Calculated properties

formula	symmetry	theory	result
tetragonal Ti5Re4Ga	P4/mmm	r2SCAN meta-GGA	mean Ti Bader volume 9.4 Å³; mean Re Bader volume 21.4 Å³; mean Ga Bader volume 18.7 Å³
hexagonal SrPd2Au3	P6/mmm	r2SCAN meta-GGA	mean Sr Bader volume 18.6 Å³; mean Pd Bader volume 18.6 Å³; mean Au Bader volume 21.7 Å³
orthorhombic HfRhIrCu	Pmmm	r2SCAN meta-GGA	mean Hf Bader volume 11.6 Å³; mean Rh Bader volume 16.5 Å³; mean Ir Bader volume 19.1 Å³; mean Cu Bader volume 11.7 Å³
AgFeS2	I-42d	r2SCAN meta-GGA	mean Ag Bader volume 21.0 Å³; mean Fe Bader volume 11.9 Å³; mean S Bader volume 25.1 Å³
triclinic CsTa2(P3O10)(PO4)2	P-1	r2SCAN meta-GGA	mean Cs Bader volume 38.3 Å³; mean Ta Bader volume 8.9 Å³; mean P Bader volume 2.9 Å³; mean O Bader volume 17.0 Å³
Ba2Pd3AgIn4	P-4m2	r2SCAN meta-GGA	mean Ba Bader volume 27.2 Å³; mean Pd Bader volume 26.3 Å³; mean Ag Bader volume 24.0 Å³; mean In Bader volume 23.8 Å³
orthorhombic KTl2RuCl6	Pmmn	r²SCAN+rVV10	mean K Bader volume 21.0 Å³; mean Tl Bader volume 33.0 Å³; mean Ru Bader volume 13.2 Å³; mean Cl Bader volume 29.3 Å³
MgZnAl2	Pnma	r2SCAN meta-GGA	mean Mg Bader volume 6.8 Å³; mean Zn Bader volume 27.4 Å³; mean Al Bader volume 18.0 Å³